When Rb3Li4TlCo6W4O22 (P1, #1) is calculated with r2SCAN+U, the calculated band gap is 0.50 eV.

When Sb4Se3 (R-3m) (start: HSE06) is calculated with G0W0@HSE06 with spin-orbit coupling, the margin of the class by G0W0 is 0.88 eV, the inversion energy by G0W0 (negative if inverted) is -1.17 eV and the lasting inversion energy by G0W0 is -0.88 eV.

When BaSiF6 (R-3m, #166) is calculated with the RPA on formation and cohesion (on r2SCAN's orbitals), the formation energy by the RPA is -3.78 eV per atom and the cohesive energy by the RPA is 5.10 eV per atom. When it is measured, the formation enthalpy is -705.6 kcal/mol (298 K).

When the barium manganese tantalum nitride BaMnTaN3 (Pnma, #62) is calculated with r2SCAN meta-GGA, the net moment is 0.00 μB/atom.

When a (11-20)-oriented surface of V-Cr-Al compound VCrAl (P-3m1, #164) is calculated with r2SCAN meta-GGA, the work function is 4.63 eV.

We ran r2SCAN+rVV10 on the tin tungsten oxide SnWO3 (P-1, #2) and found that its density is 7.59 g/cm³, its energy above competing phases is 108 meV/atom and its cohesive energy is 5.88 eV/atom.

We ran r2SCAN+U on the titanium ruthenium iridium oxide TiRuIrO6 (P42nm, #102) and found that its largest atomic moment is 0.89 μB, its magnetisation is 0.12 T, its size of the spin polarisation at Fermi level is 26 % and its lead of parallel spins over the best other order is 54.1 meV per magnetic atom.

When Ti2Ge2O5 (P2221, #17) is calculated with r2SCAN+U, the density is 4.50 g/cm³, the energy above competing phases is 68 meV/atom and the states at Fermi level is 0.02 per eV per atom.

When CsCl-type CsI (321) is calculated with r2SCAN meta-GGA, the surface energy is 0.14 J/m2.

We ran an optimally tuned hybrid (PBE-based, with a spin-orbit correction) on SrLuAgTe3 (Cmcm) and found that its calculated excess of the least direct gap over the band gap, by the optimally tuned hybrid is 0.29 eV.

When Mg3VO4 (P2/c) is calculated with HSE06 hybrid DFT, the largest atomic moment is 2.19 μB, the magnetisation is 0.00 T and the lead of parallel spins over the best other order is -151 meV per magnetic atom.

When the nickel indium aluminum oxide Ni2InAlO5 (Cm, #8) is calculated with r2SCAN+U, the volume is 10.4 Å³/atom.

When the Ca-Y-Bi compound Ca3Y2Bi3 (P63/mcm, #193) is calculated with r2SCAN+rVV10, the density is 6.25 g/cm³, the energy above competing phases is 73 meV/atom, the cohesive energy is 3.78 eV/atom and the states at Fermi level is 0.55 per eV per atom.

We ran r2SCAN+rVV10 on the (010) surface of BO (Pnnm) and found that its surface energy is 0.28 J/m2.

When Se4Br2 (C2, #5) is calculated with diffusion Monte Carlo on cohesion (with LDA's fixed nodes), the cohesive energy by diffusion Monte Carlo is 2.10 eV per atom.

When TiSnO2 (P2/m) is calculated with r2SCAN+U+rVV10, the volume is 14.7 Å³/atom.

We ran r2SCAN meta-GGA on the Ca-W-Al compound Ca2WAl (Pmma, #51) (remark: the magnetic order is undecided) and found that its largest atomic moment is 0.03 μB, its magnetisation is 0.01 T and its size of the spin polarisation at Fermi level is 5 %.

When the tantalum rhodium germanide TaRh3Ge3 (P1, #1) is calculated with r2SCAN meta-GGA, the volume is 16.0 Å³/atom.

When Mg13Rh(CN2)14 (P-3m1, #164) (j: 0.1, double counting: fixed, bands: pbesol, kelvin: 600) is calculated with PBEsol+DMFT at 600 K with J = 0.1 eV and a fixed double counting, the magnetic ions' share of the states at the poorer edge of the gap by DMFT, taken as 0 if there is no gap or a wide band sets it is 0.00 %.

We ran r2SCAN meta-GGA on the gadolinium oxide Gd3O4 (I4/mmm, #139) and found that its net moment is 0.00 μB/atom.

When the indium carbide InC2 (P-3m1, #164) is calculated with r2SCAN+rVV10, the volume is 15.1 Å³/atom.

We ran r2SCAN meta-GGA on the yttrium nitride Y3N (P-3m1, #164) and found that its largest atomic moment is 0.44 μB, its magnetisation is 0.00 T, its size of the spin polarisation at Fermi level is 0.00 % and its lead of parallel spins over the best other order is -13 meV per magnetic atom.

When BaYZrPdAu (I4/mmm) is calculated with r2SCAN meta-GGA, the calculated band gap is 0.00 eV.

We ran r2SCAN meta-GGA on Cr3S4 (I41/amd) and found that its bulk modulus is 77 GPa.